First-principles data

[RPBE] Rh(Cu) Σ11 (113)/[11̄0] symmetric tilt grain boundary, fcc Rh host with Cu at the boundary, solute coverage of one atom per 0.84 nm² (remark: only its sign in r2SCAN was checked against measurements): Rice-Wang change in work of separation per solute atom, solute at its most stable site on either fracture surface (negative if embrittling) = -0.43 eV
[RPBE] N at the Σ13 (431)[-111] symmetric tilt grain boundary in fcc Cu, one solute atom per 0.98 nm² (remark: only its sign in r2SCAN was checked against measurements): change in ideal work of separation per segregant atom, Rice-Wang thermodynamic model, segregant remaining at its as-fractured site (negative if embrittling) = -0.20 eV
[RPBE] Co dopant at the coincident-lattice interphase boundary between Ru(0001) and body-centred cubic Ta(110), Γ = 1/0.76 atoms/nm², 6:5 interface supercell, twisted by 19.5°, Ta lattice strained 0.2% and -1.8% (remark: the same calculation in r2SCAN missed its lab check; an idealized interface, with no sites tried inside the Ta; the conductor would break within itself first): Rice-Wang strengthening energy per solute atom (positive = strengthening, negative = embrittling), solute remaining on the Ta surface = -0.11 eV
[PBEsol] titanium at the coincidence-lattice interface of copper (111) with the (0001) face of β-phase Si₃N₄, one solute per 0.50 nm² of interface, lattice-matched at 9:1 surface cells with a 0° twist, mismatch strain of -0.3% and -0.3% taken up by Si₃N₄ (remark: the same calculation in r2SCAN missed its lab check; an idealized interface, with no sites tried inside the Si3N4; the conductor would break within itself first; the fracture surfaces are metastable; includes a transfer of charge that parted faces wouldn't have): Rice-Wang change in work of separation per solute atom, solute on the Si₃N₄ fracture surface (negative if embrittling) = -0.93 eV
[PBEsol] P_Ti substitutional defect at the (131) twin boundary in C54-type TiSi₂, areal solute density 1/0.73 nm⁻², indices referred to a cell with a < b < c (remark: not checked against measurements): Rice-Wang change in work of separation per solute atom, solute at its most stable site on either fracture surface (negative if embrittling) = -1.87 eV
[RPBE] Sb_Si substitutional defect at the Σ11 (113) symmetric [11̄0]-tilt grain boundary in fluorite CoSi₂, solute coverage of one atom per 0.94 nm² (remark: not checked against measurements; the fracture surfaces are metastable): change in ideal work of separation per segregant atom, Rice-Wang thermodynamic model, segregant remaining at its as-fractured site (negative if embrittling) = -0.96 eV
[r2SCAN] F at the coincidence interface of W(001) with TiN(001), one solute atom per 0.80 nm², matched at 8:9 surface cells, rotated by 45°, TiN strained by -0.2% and -0.2% (remark: this method missed its lab check; an idealized interface, with no sites tried inside the TiN): Rice-Wang strengthening energy per solute atom (positive = strengthening, negative = embrittling), solute remaining on the W surface = -2.04 eV, ΔW_sep (solute on the W fracture surface) = -0.41 J/m²
[PBEsol] Si_Ru substitutional defect at the coincidence-site interface of RuAl(110) and Ta-terminated WC-structured TaN(0001), one solute per 1.51 nm² of interface, lattice-matched at 6:10 surface cells with a 24.7° twist, mismatch strain of 1.6% and -0.5% taken up by TaN (remark: the same calculation in r2SCAN missed its lab check; an idealized interface, with no sites tried inside the TaN; a lower, rearranged form isn't counted; the conductor would break within itself first): Rice-Wang change in work of separation per solute atom, solute on the RuAl fracture surface (negative if embrittling) = -1.29 eV
[PBEsol] nitrogen at the Σ17 (530)[001] symmetric tilt boundary of bcc Mo, solute coverage of one atom per 0.87 nm² (remark: only its sign in r2SCAN was checked against measurements): change in ideal work of separation per segregant atom, Rice-Wang thermodynamic model, segregant remaining at its as-fractured site (negative if embrittling) = -0.59 eV
[r2SCAN] Mn substituting for Al at the metastable form of the Σ5 (310)[001] symmetric tilt grain boundary in θ-CuAl2, one solute atom per 0.91 nm² (remark: not checked against measurements): Rice-Wang change in work of separation per solute atom, solute at its most stable site on either fracture surface (negative if embrittling) = 0.21 eV, change in ideal work of separation per area, solute in its most stable free-surface site on either side = 0.04 J/m², free-surface segregation energy ΔE_seg^FS in CuAl₂, relative to the solute on a substitutional bulk site, for the most stable site on either fracture surface (negative = segregation favored) = -0.19 eV
[r2SCAN] Sn-for-Ni substitution at the (110) twin interface in MnP-type NiSi, solute coverage of one atom per 0.68 nm² (remark: not checked against measurements; the fracture surfaces are metastable): change in ideal work of separation per segregant atom, Rice-Wang thermodynamic model, segregant remaining at its as-fractured site (negative if embrittling) = -3.73 eV, ΔW_sep (solute at its as-cleaved surface site) = -0.88 J/m², segregation energy at the free surface without solute redistribution after cleavage, zero at a substitutional site in bulk NiSi (negative = segregates) = -4.53 eV
[RPBE] As-for-Si substitution at the CSL interface of B20 CoSi(001) and TiN(111) (Ti-terminated), one solute per 1.15 nm² of interface, lattice-matched at 6:15 surface cells with a 0° twist, mismatch strain of 1.5% and -2.4% taken up by TiN (remark: the same calculation in r2SCAN missed its lab check; an idealized interface, with no sites tried inside the TiN; the interface was relaxed in a higher electronic state; the conductor would break within itself first): Rice-Wang change in work of separation per solute atom, solute on the CoSi fracture surface (negative if embrittling) = -0.76 eV